{"compound": "Sn3Se2Te", "space_group": "#164", "system": "(11-20) slab, thickness t = 8.7 Å", "method": "r²SCAN", "VBM depth below vacuum [eV]": 4.7}
{"compound": "InSe", "space_group": "#160", "system": "nanosheet, 1 ML", "method": "r2SCAN+D4", "VBM depth below vacuum [eV]": 6.3}
{"compound": "InP", "system": "(110)-oriented film, ~8 Å thick, outermost P replaced by Sb", "method": "PBEsol", "VBM depth below vacuum [eV]": 4.3}
{"compound": "LuScAlN3", "space_group": "#44", "system": "(010) slab, thickness t = 9.0 Å", "method": "r²SCAN", "VBM depth below vacuum [eV]": 3.6}
{"compound": "Ge2STe", "space_group": "Cm", "system": "(010) surface, 6.0 Å film", "method": "PBE", "VBM depth below vacuum [eV]": 5.0}
{"compound": "Sb4Se3Te3", "system": "S atom occupying a Te lattice site (STe) (site 3 of 3) in a sheet, site fraction 1/6", "method": "PBEsol", "remark": "doubtful", "VBM depth below vacuum [eV]": 5.1}
{"compound": "theta-Al2O3", "system": "(100) slab, thickness t = 17.4 Å", "method": "rev-vdW-DF2", "VBM depth below vacuum [eV]": 7.0}
{"compound": "Sc3AlN4", "space_group": "R-3m", "system": "(11-20) surface, 6.2 Å film", "method": "rev-vdW-DF2", "VBM depth below vacuum [eV]": 3.9}
{"compound": "β-CuCl", "system": "(11-20) slab, thickness t = 7.6 Å", "method": "PBE+D3(BJ)", "VBM depth below vacuum [eV]": 5.1}
{"compound": "BiSbSe3", "system": "nanosheet", "method": "LDA", "VBM depth below vacuum [eV]": 5.7}
{"compound": "Cs2BrCl", "space_group": "R-3m", "system": "(11-20) surface, 10.0 Å film", "method": "PBEsol", "VBM depth below vacuum [eV]": 5.4}
{"compound": "galena (PbS)", "system": "(001) slab, thickness t = 12.0 Å", "experimental value": "PbS (Fm-3m): ionisation energy = 5 eV (photoemission threshold)", "method": "r²SCAN", "VBM depth below vacuum [eV]": 4.7}
{"compound": "ZrSiC2", "space_group": "#186", "system": "(11-20) slab, thickness t = 6.6 Å", "method": "revPBE", "VBM depth below vacuum [eV]": 3.1}
{"compound": "MoSSe", "space_group": "#164", "system": "nanosheet, 2 ML", "method": "SCAN", "VBM depth below vacuum [eV]": 6.0}
{"compound": "MoTe2", "system": "nanosheet", "method": "LDA", "VBM depth below vacuum [eV]": 5.1}
{"compound": "diamond cubic Si", "space_group": "#227", "system": "(001) slab, H-capped slab of thickness 20.4 Å", "method": "HSE06@PBE", "VBM depth below vacuum [eV]": 5.1}
{"compound": "MoSeTe", "space_group": "#160", "system": "nanosheet, 2 ML", "method": "PBE+D3(BJ)", "remark": "doubtful", "VBM depth below vacuum [eV]": 5.5}
{"compound": "anti-CdCl2-type Cs2O", "space_group": "R-3m", "system": "(11-20) surface, 6.2 Å film", "method": "r²SCAN", "VBM depth below vacuum [eV]": 2.3}
{"compound": "Cr3AlO4Cl4", "system": "neutral vacancy on the O sublattice (VO) (next to 4 Cr) in a sheet, 24-atom supercell", "method": "PBEsol", "remark": "doubtful", "VBM depth below vacuum [eV]": 5.5}
{"compound": "AgCuClBr", "space_group": "#156", "system": "(11-20) slab, thickness t = 4.0 Å", "method": "PBEsol", "VBM depth below vacuum [eV]": 5.1}
{"compound": "Cd2SSe", "space_group": "#129", "system": "(100) slab, thickness t = 4.0 Å", "method": "r²SCAN", "VBM depth below vacuum [eV]": 5.4}
{"compound": "Hf3ZrSe8", "space_group": "#12", "system": "nanosheet, 2 ML", "method": "PBE0@PBE", "VBM depth below vacuum [eV]": 6.3}
{"compound": "LaYO3", "space_group": "#11", "system": "(010) slab, thickness t = 7.5 Å", "method": "PBE0@PBE", "VBM depth below vacuum [eV]": 5.8}
{"compound": "α-KHF2", "system": "(100) slab, thickness t = 5.5 Å", "method": "r²SCAN", "VBM depth below vacuum [eV]": 8.9}
{"compound": "GaAlPSb", "space_group": "R3m", "system": "(11-20) surface, 4.1 Å film", "method": "LDA", "VBM depth below vacuum [eV]": 5.4}
{"compound": "3C-SiC", "space_group": "#216", "system": "(110) slab, H-capped slab of thickness 9.2 Å", "method": "HSE06+D3(BJ)", "VBM depth below vacuum [eV]": 5.7}
{"compound": "Be2CdZnTe3Se", "space_group": "#8", "system": "(010) slab, thickness t = 6.2 Å", "method": "PBEsol", "VBM depth below vacuum [eV]": 5.5}
{"compound": "Hf2TiSe6", "space_group": "#12", "system": "nanosheet, 1 ML", "method": "LDA", "VBM depth below vacuum [eV]": 5.5}
{"compound": "InGaS2", "space_group": "#31", "system": "(100) slab, thickness t = 7.5 Å", "method": "r2SCAN+D3(BJ)", "VBM depth below vacuum [eV]": 6.1}
{"compound": "Cs2SnI6", "space_group": "#225", "system": "(111) slab, thickness t = 6.7 Å", "experimental value": "Cs2SnI6 (Fm-3m): ionisation energy = 5.92 eV (approximate value, X-ray photoelectron spectroscopy)", "method": "PBEsol", "VBM depth below vacuum [eV]": 5.7}
{"compound": "Ga5N2P2As", "space_group": "#160", "system": "(11-20) slab, thickness t = 7.2 Å", "method": "r²SCAN", "VBM depth below vacuum [eV]": 5.4}
{"compound": "RbAsF6", "space_group": "#148", "system": "(11-20) slab, thickness t = 3.9 Å", "method": "PBE", "VBM depth below vacuum [eV]": 9.2}